{"compound": "monoclinic Hg3SeS2(010)", "space_group": "Cc", "method": "r2SCAN+rVV10", "ionization potential (IP) [eV]": 5.65}
{"compound": "tetragonal Ga2PtIrMg3Li", "space_group": "P-4m2", "method": "r2SCAN+rVV10", "magnetic moment [μ_B/atom]": 0.00}
{"compound": "chalcopyrite CuBSe2", "system": "Ni substituting for Cu", "method": "r2SCAN, against HSE06's band edges", "donor level below the CBM [eV]": 2.05, "acceptor transition level of the dopant relative to the valence-band maximum [eV]": 1.61, "depth of the defect's deepest level from the nearer band edge [eV]": 0.78}
{"compound": "6H-BaTcO3", "space_group": "P63/mmc", "system": "(21-30) surface", "method": "r²SCAN", "ionization potential (IP) [eV]": 3.36}
{"compound": "cubic Nb2Cu3K3O2Te6", "space_group": "I213", "method": "r²SCAN", "magnetic moment [μ_B/atom]": 0.00}
{"compound": "tetragonal GaCuSiSe4(001)", "space_group": "I-4", "system": "slab: large", "method": "the study of adsorption in HSE06+D4 (starting from r2SCAN's structures)", "CO adsorption energy (HSE06+D4) [eV]": -0.82}
{"compound": "tetragonal Hg2Ru6Ta11(001)", "space_group": "I4/mmm", "method": "r²SCAN", "E_surf [J/m2]": 0.45}
{"compound": "rhombohedral MoSc6O12", "space_group": "R-3", "method": "the study of doping limits (r2SCAN, against HSE06's band edges)", "p-type pinning energy relative to the VBM [eV]": 2.08}